TiBr4* on Si-terminated C54-TiSi2(111) precovered with 8.8 Si*/nm², in-plane cell area 1.36 nm² by rev-vdW-DF2 => shortest bond from adsorbate Ti to surface Si 2.83 Å, longest Ti-Br bond length within the adsorbate 2.40 Å
gas-phase reaction Al(CH3O)Cl2 → Al(HCHO)Cl2 + H by ωB97M-V//PBE0-D3(BJ) (remark: not checked against measurements) => reaction enthalpy at 298 K 399.4 kJ/mol